Computed values

1. Y4Cu7O16 in P-1, no. 2: DFT-r2SCAN elastic stiffness constant C24 -5.3 GPa, elastic stiffness constant C25 -7.1 GPa, elastic stiffness constant C26 31.1 GPa, elastic stiffness constant C34 -15.6 GPa, elastic stiffness constant C35 -2.6 GPa, elastic stiffness constant C36 -7.9 GPa
2. HfZrNiIr in F-43m: DFT-r2SCAN elastic stiffness constant C11 204 GPa, elastic stiffness constant C12 162 GPa, elastic stiffness constant C44 53.5 GPa
3. Hg3S2I2 in Imma, no. 74: r²SCAN+rVV10 elastic stiffness constant C44 10.5 GPa, elastic stiffness constant C55 13.3 GPa, elastic stiffness constant C66 11.2 GPa
4. BaScS2F in P4/mmm, no. 123: DFT-r2SCAN elastic stiffness constant C11 148 GPa, elastic stiffness constant C12 41.3 GPa, elastic stiffness constant C13 34.7 GPa, elastic stiffness constant C33 165 GPa, elastic stiffness constant C44 42.3 GPa, elastic stiffness constant C66 43.0 GPa